Computed values

crystal & symmetry & method & remark & result \\
\hline
ordered Mg₀.₅Zn₀.₅Te & P-4m2 & GGA-PBEsol & - & static dielectric constant 10 \\
ordered Ta₁.₅Nb₀.₅W & P4/mmm & SevenNet-l3i5 (machine-learned potential) & - & shear modulus (Hill average) 38.45 GPa; Young's modulus (Hill average) 108.8 GPa; elastic constant C11 269.4 GPa; elastic constant C12 188.7 GPa; elastic constant C13 180.9 GPa; elastic constant C33 260.1 GPa \\
Ti6Ga2C & P4/mmm & DFT-LDA & doubtful: it includes the strain energy of another functional's geometry & formation energy -0.5 eV/atom \\
FeMnB₂ & Amm2 & DFT-LDA & - & density of states within about 0.2 eV of the Fermi level 0.680 states/eV per atom; mean Fermi velocity 2.661 10⁵ m/s; spin polarisation near the Fermi level -14.64 %; largest spin moment on one atom 1.717 μB \\